formula & space group & theory & result \\
\hline
CaCu$_2$GaAl & Imm2 & r²SCAN & electron occupation of the 3p subshell per aluminum atom 2.5; centre of gravity of the occupied Al 3p states with respect to the Fermi energy -3.12 eV \\
La4SiTeSe2 & P2/m & r²SCAN+rVV10 & electron occupation of the 5s subshell per tellurium atom 1.5; centre of gravity of the occupied Te 5s states with respect to the Fermi energy -12.03 eV; electron occupation of the 5p subshell per tellurium atom 4.3; centre of gravity of the occupied Te 5p states with respect to the Fermi energy -3.74 eV; electron occupation of the 4p subshell per selenium atom 4.5; centre of gravity of the occupied Se 4p states with respect to the Fermi energy -4.10 eV \\
Fe$_3$RhIr$_2$ & Cmmm & r²SCAN & electron occupation of the 3d subshell per iron atom 6.4; centre of gravity of the occupied Fe 3d states with respect to the Fermi energy -4.19 eV; electron occupation of the 4d subshell per rhodium atom 8.4; centre of gravity of the occupied Rh 4d states with respect to the Fermi energy -3.30 eV; electron occupation of the 5d subshell per iridium atom 8.1; centre of gravity of the occupied Ir 5d states with respect to the Fermi energy -3.74 eV \\
SnBi$_3$Sb$_4$ & Amm2 & r²SCAN+rVV10 & electron occupation of the 5s subshell per tin atom 1.6; centre of gravity of the occupied Sn 5s states with respect to the Fermi energy -6.84 eV; electron occupation of the 5p subshell per tin atom 2.4; centre of gravity of the occupied Sn 5p states with respect to the Fermi energy -3.16 eV; electron occupation of the 6s subshell per bismuth atom 1.9; centre of gravity of the occupied Bi 6s states with respect to the Fermi energy -10.92 eV \\
GaMoO4F & P4/nmm & r²SCAN & electron occupation of the 4s subshell per gallium atom 0.4; VBM-referenced center of mass of the occupied Ga 4s partial DOS -6.56 eV; electron occupation of the 4p subshell per gallium atom 0.7; VBM-referenced center of mass of the occupied Ga 4p partial DOS -4.48 eV; electron occupation of the 4d subshell per molybdenum atom 3.4; VBM-referenced center of mass of the occupied Mo 4d partial DOS -4.00 eV \\
SrPdPtBi2 & P21/m & r²SCAN+rVV10 & electron occupation of the 4d subshell per palladium atom 9.4; centre of gravity of the occupied Pd 4d states with respect to the Fermi energy -3.15 eV; electron occupation of the 5d subshell per platinum atom 9.2; centre of gravity of the occupied Pt 5d states with respect to the Fermi energy -3.19 eV; electron occupation of the 6s subshell per bismuth atom 1.8; centre of gravity of the occupied Bi 6s states with respect to the Fermi energy -11.32 eV \\
AcS$_2$ & P2$_1$/c & r²SCAN+rVV10 & electron occupation of the 6d subshell per actinium atom 1.8; electron occupation of the 5f subshell per actinium atom 0.5; VBM-referenced center of mass of the occupied Ac 5f partial DOS -3.03 eV; electron occupation of the 3p subshell per sulfur atom 4.5; VBM-referenced center of mass of the occupied S 3p partial DOS -2.47 eV \\
tetragonal ZnRh5Ca2B2 & P4/mbm & r²SCAN & electron occupation of the 4d subshell per rhodium atom 8.5; centre of gravity of the occupied Rh 4d states with respect to the Fermi energy -2.49 eV; electron occupation of the 3d subshell per zinc atom 10; centre of gravity of the occupied Zn 3d states with respect to the Fermi energy -6.77 eV; electron occupation of the 2p subshell per boron atom 2.4; centre of gravity of the occupied B 2p states with respect to the Fermi energy -4.03 eV \\
La7Ni2Ag & P4/mbm & r²SCAN & electron occupation of the 5d subshell per lanthanum atom 2.3; centre of gravity of the occupied La 5d states with respect to the Fermi energy -1.26 eV; electron occupation of the 4f subshell per lanthanum atom 0.1; centre of gravity of the occupied La 4f states with respect to the Fermi energy -1.11 eV; electron occupation of the 3d subshell per nickel atom 8.8; centre of gravity of the occupied Ni 3d states with respect to the Fermi energy -2.01 eV \\
La$_2$IrPd$_3$Ge$_4$ & P$\bar{4}$m2 & r²SCAN & electron occupation of the 5d subshell per lanthanum atom 2.1; centre of gravity of the occupied La 5d states with respect to the Fermi energy -2.67 eV; electron occupation of the 4f subshell per lanthanum atom 0.2; centre of gravity of the occupied La 4f states with respect to the Fermi energy -2.06 eV; electron occupation of the 5d subshell per iridium atom 8.0; centre of gravity of the occupied Ir 5d states with respect to the Fermi energy -2.93 eV \\
K4Ba2GeP4 & Cc & r²SCAN+rVV10 & electron occupation of the 3p subshell per potassium atom 6.0; VBM-referenced center of mass of the occupied K 3p partial DOS -14.46 eV; electron occupation of the 5p subshell per barium atom 6.0; VBM-referenced center of mass of the occupied Ba 5p partial DOS -13.04 eV; electron occupation of the 4s subshell per germanium atom 1.3; VBM-referenced center of mass of the occupied Ge 4s partial DOS -8.89 eV \\
SmCuPb & P6$_3$mc & r²SCAN & electron occupation of the 5d subshell per samarium atom 2.2; centre of gravity of the occupied Sm 5d states with respect to the Fermi energy -2.42 eV; electron occupation of the 3d subshell per copper atom 9.7; centre of gravity of the occupied Cu 3d states with respect to the Fermi energy -3.28 eV; electron occupation of the 6s subshell per lead atom 1.5; centre of gravity of the occupied Pb 6s states with respect to the Fermi energy -9.34 eV \\
CsRbWS$_4$ & P2$_1$/m & r²SCAN+rVV10 & electron occupation of the 5p subshell per cesium atom 6.0; VBM-referenced center of mass of the occupied Cs 5p partial DOS -7.26 eV; electron occupation of the 4p subshell per rubidium atom 6.0; VBM-referenced center of mass of the occupied Rb 4p partial DOS -9.75 eV; electron occupation of the 5d subshell per tungsten atom 4.6; electron occupation of the 3p subshell per sulfur atom 4.7 \\
K$_3$H$_2$At$_3$ & P$\bar{1}$ & r²SCAN+rVV10 & electron occupation of the 3p subshell per potassium atom 6.0; VBM-referenced center of mass of the occupied K 3p partial DOS -12.75 eV; electron occupation of the 1s subshell per hydrogen atom 1.0; VBM-referenced center of mass of the occupied H 1s partial DOS -5.89 eV; electron occupation of the 6p subshell per astatine atom 5.7; VBM-referenced center of mass of the occupied At 6p partial DOS -0.58 eV \\
Gd3Ru4Si12 & Cmce & r²SCAN & electron occupation of the 3p subshell per silicon atom 2.7; centre of gravity of the occupied Si 3p states with respect to the Fermi energy -4.50 eV \\
Zr3NbAl2 & P-3m1 & r²SCAN & electron occupation of the 4d subshell per zirconium atom 3.1; centre of gravity of the occupied Zr 4d states with respect to the Fermi energy -1.52 eV; electron occupation of the 4d subshell per niobium atom 4.3; centre of gravity of the occupied Nb 4d states with respect to the Fermi energy -1.33 eV; electron occupation of the 3p subshell per aluminum atom 2.3; centre of gravity of the occupied Al 3p states with respect to the Fermi energy -2.00 eV \\
Y$_2$Pd$_5$Ga$_3$ & Cmc2$_1$ & r²SCAN & electron occupation of the 4p subshell per gallium atom 2.2; centre of gravity of the occupied Ga 4p states with respect to the Fermi energy -3.08 eV \\
EuMg$_3$SiN$_4$ & I4$_1$/a & r²SCAN & electron occupation of the 5d subshell per europium atom 1.1; VBM-referenced center of mass of the occupied Eu 5d partial DOS -4.77 eV; electron occupation of the 4f subshell per europium atom 6.9; VBM-referenced center of mass of the occupied Eu 4f partial DOS -0.20 eV; electron occupation of the 3p subshell per silicon atom 1.1; VBM-referenced center of mass of the occupied Si 3p partial DOS -6.26 eV \\
CuAmOS & P4/nmm & r²SCAN & electron occupation of the 2p subshell per oxygen atom 4.7; centre of gravity of the occupied O 2p states with respect to the Fermi energy -4.09 eV; electron occupation of the 3p subshell per sulfur atom 4.8; centre of gravity of the occupied S 3p states with respect to the Fermi energy -4.17 eV \\
Cs$_2$SeCl$_4$ & I4/mmm & r²SCAN+rVV10 & electron occupation of the 5p subshell per cesium atom 6.0; VBM-referenced center of mass of the occupied Cs 5p partial DOS -7.05 eV; electron occupation of the 4p subshell per selenium atom 3.7; electron occupation of the 3p subshell per chlorine atom 5.5; VBM-referenced center of mass of the occupied Cl 3p partial DOS -2.30 eV \\
ScCu$_3$Zn$_6$ & P2$_1$/c & r²SCAN & electron occupation of the 3d subshell per scandium atom 2.2; centre of gravity of the occupied Sc 3d states with respect to the Fermi energy -1.75 eV; electron occupation of the 3d subshell per copper atom 9.8; centre of gravity of the occupied Cu 3d states with respect to the Fermi energy -3.35 eV; electron occupation of the 3d subshell per zinc atom 10; centre of gravity of the occupied Zn 3d states with respect to the Fermi energy -7.55 eV \\
CaRuIn$_4$ & Cmcm & r²SCAN & electron occupation of the 4d subshell per ruthenium atom 7.7; centre of gravity of the occupied Ru 4d states with respect to the Fermi energy -1.56 eV; electron occupation of the 5s subshell per indium atom 1.2; centre of gravity of the occupied In 5s states with respect to the Fermi energy -5.40 eV; electron occupation of the 5p subshell per indium atom 2.1; centre of gravity of the occupied In 5p states with respect to the Fermi energy -2.87 eV \\
CePtCd & P-62m & r²SCAN & electron occupation of the 4d subshell per cadmium atom 9.9; centre of gravity of the occupied Cd 4d states with respect to the Fermi energy -9.02 eV \\
Na$_2$UPu$_2$S$_6$ & C2/m & r²SCAN+rVV10 & electron occupation of the 6d subshell per uranium atom 2.3; electron occupation of the 5f subshell per uranium atom 2.8; VBM-referenced center of mass of the occupied U 5f partial DOS -1.28 eV; electron occupation of the 6d subshell per plutonium atom 2.0; electron occupation of the 5f subshell per plutonium atom 5.3; VBM-referenced center of mass of the occupied Pu 5f partial DOS -0.98 eV \\